Calculated properties

H2 Sr2 Te1 (I4/mmm) by DFT-LDA → hole effective mass (harmonic mean over directions) 0.578 m_e